First-principles data

compound, theory, remark, result
dissociation of adsorbed SiI₂CH₃ into adsorbed CH₃ and SiI₂ on Si-terminated hexagonal MoSi₂(101̄1), harmonic transition-state theory on rev-vdW-DF2, this method missed its lab check on barriers; the surface itself rearranges, "log10 of the rate constant of the forward reaction in s⁻¹ at 200 °C -5.0; log10 of the rate constant of the forward reaction in s⁻¹ at 300 °C -1.8; log10 of the rate constant of the forward reaction in s⁻¹ at 400 °C 0.5; log10 of the site-normalized backward rate constant in s⁻¹ at unit coverages, 300 °C -5.4"
"loss of one H atom from adsorbed CH₃NCH₂ to the Mo(321) surface, leaving CH₃NCH* and H*", harmonic transition-state theory on r2SCAN+rVV10//rev-vdW-DF2, the same calculation in rev-vdW-DF2 missed its lab check on barriers, "log10 of the rate constant of the forward reaction in s⁻¹ at 200 °C 8.7; log10 of the rate constant of the forward reaction in s⁻¹ at 300 °C 9.5; log10 of the rate constant of the forward reaction in s⁻¹ at 400 °C 10.1; log10 of the site-normalized backward rate constant in s⁻¹ at unit coverages, 300 °C 3.3; log10 of the reactive sticking coefficient at 300 °C 0.0"
CH₃NC(CH₃)(O)NCH₃* fragmentation step giving CH₃NC(CH₃)O* + CH₃N* on an Ni(111) slab, harmonic transition-state theory on optB88-vdW//rev-vdW-DF2, the same calculation in rev-vdW-DF2 missed its lab check on barriers, "log10 of the rate constant of the forward reaction in s⁻¹ at 200 °C 11.1; log10 of the rate constant of the forward reaction in s⁻¹ at 300 °C 11.6; log10 of the rate constant of the forward reaction in s⁻¹ at 400 °C 11.9; log10 of the site-normalized backward rate constant in s⁻¹ at unit coverages, 300 °C -6.3"
surface step CH₂* + O* → CH* + OH* on the (110) face of tungsten, harmonic transition-state theory on r2SCAN+rVV10//rev-vdW-DF2, the same calculation in rev-vdW-DF2 missed its lab check on barriers, "log10(kf/s⁻¹) at 200 °C, per site at unit coverages 0.8; log10(kf/s⁻¹) at 300 °C, per site at unit coverages 2.9; log10(kf/s⁻¹) at 400 °C, per site at unit coverages 4.4; log10 of the site-normalized backward rate constant in s⁻¹ at unit coverages, 300 °C 6.1"